DFT results

Calculations on the (O_i–Y_Al) defect complex in α-Al2O3 (charge state +1, C1 symmetry) with r2SCAN meta-GGA yield a bond length O-O (at the defect) of 1.354 Å and a net spin moment of 1 μB.

Calculations on an O atom (bonded to O, and to 2 Hf of the surface) of intact adsorbed O3 on clean monoclinic HfO2(001) slab (surface coverage 0.95 nm⁻²) with r2SCAN+rVV10 (remark: the surface is metastable, as it has a lower form; at best metastable, as a reacted form is lower; a bond of the surface opens) yield a bond length O-O of 1.51 Å, a shortest bond length O-Hf (to the surface) of 2.09 Å, a longest bond length O-Hf (to the surface) of 2.17 Å and a height above the adsorbate-free surface's top heavy atom of 0.1 Å.

With r2SCAN meta-GGA, we obtain for Hf on Ga's site next to interstitial O in β-Ga2O3 (space group C2/m) (charge +1, at a 6-fold site of Ga and a 3-fold site of O, C1 symmetry) a bond length O-O (at the defect) of 1.529 Å and a net spin moment of 0 μB.

Calculations on O_i in bixbyite O3Y2 (charge state 0, C1 symmetry) with r2SCAN meta-GGA yield a bond length O-O (at the defect) of 1.476 Å and a net spin moment of 0 μB.